Task: estimate the r2SCAN+rVV10 result for a surface Si atom (bonded to 3 Co and 2 Si, and to O of the adsorbate; 0.2 Å below the adsorbate-free surface's top heavy atom) beside intact adsorbed CF3COOH on adsorbate-free CoSi$_2$(111) cut to expose an intact Si-Co-Si sandwich layer (adsorbate coverage of 0.91 per nm²) (remark: at best metastable, as a reacted form is lower).
Answer: smallest bond length d(Si–Co) 2.30 Å, longest Si-Co bond distance 2.41 Å, shortest Si–Si bond 2.49 Å, longest Si–Si bond length 2.51 Å and Si–O bond length to the adsorbate 1.73 Å